Task: estimate the transition-state theory on optB88-vdW//r2SCAN+rVV10 (no better than guessing on published processes) result for the initial uptake of bis(ethylcyclopentadienyl)ruthenium after the inhibitor butylphosphonic acid (100 Pa; a layer with a one-molecule gap in each cell wherever it stays, which leaves SiOCH with none) on TiN(111), with a full layer of O in the places of the next N, and H on one O in three versus methylated amorphous SiO2 (a model of SiOCH), with 2.8 Si-CH3 and 1.4 OH per nm² (under 10 Pa of precursor) (remark: r2SCAN+rVV10 missed its lab check on sticking probabilities; first steps on ideal surfaces, not a film's selectivity; one patch of a glass that a learned potential made; the limits are for a further step that takes 1 s or no time; the slab may have a lower form; this approach missed its lab check on selectivity; uptake on SiOCH may be too high; uptake on oxidised TiN is rough).
Answer: lower limit of log10 of the uptake rate on oxidized TiN over that on SiOCH at 150 °C 2.2 and upper estimate of the log10 relative uptake rate, surface-oxidized TiN versus SiOCH, at 150 °C 18.1